Simulation summary

According to DFT (r2SCAN), wurtzite-structure Al0.67Sc0.33N containing 4.17 at.% zinc and 4.17 at.% titanium relative to total cations (σ = 0, Al28Sc16Ti2Zn2N48 SQS (one configuration), homogeneous P reversal, wurtzite → h-BN-like → inverted wurtzite) (remark: the same calculation in r2SCAN+rVV10 missed its lab check; probably an upper bound; real films switch at far lower fields) has an intrinsic coercive field from the path's steepest slope (forward) of 10.5 MV/cm and an intrinsic coercive field from the path's steepest slope (backward) of 10.0 MV/cm.
According to DFT (LDA), Hf0.5Zr0.5O2 (polar orthorhombic Pca2₁) doped with Ga on 6.25% of the cation sublattice and charge-balanced by vacancies on 1.56% of O sites ((001) film, +2% biaxial strain, Hf15Zr15Ga2O63 SQS cell, homogeneous polarization switching via Pbcm with O crossing the cation planes) (remark: the same calculation in r2SCAN+rVV10 missed its lab check; real films switch at far lower fields) has an intrinsic coercive field from the path's steepest slope (forward) of 17.1 MV/cm and an intrinsic coercive field from the path's steepest slope (backward) of 15.8 MV/cm.